We ran r²SCAN+rVV10 on Au2Tl2I3Br5 (space group P1, #1) (+1.5% biaxial strain in the (001) plane) and found that its longest distance from Tl to its first shell of neighbours is 4.280 Å and its strain normal to the (001) plane is -1.101 %.
When Tl2ICl (space group Amm2) (-1% biaxial strain in the (001) plane) is calculated with rVV10 (remark: doubtful), the longest distance from Tl to its first shell of neighbours is 3.774 Å.
When Tl3TeBr (space group C2/m, #12) (+1.5% biaxial strain in the (100) plane) is calculated with HSE06 hybrid DFT, the longest distance from Tl to its first shell of neighbours is 3.996 Å and the strain normal to the (100) plane is -2.130 %.
When WTlOBr4 (space group C2/m, #12) (+1.6% biaxial strain in the (100) plane) is calculated with r²SCAN+rVV10, the longest distance from Tl to its first shell of neighbours is 3.425 Å and the strain normal to the (100) plane is -1.263 %.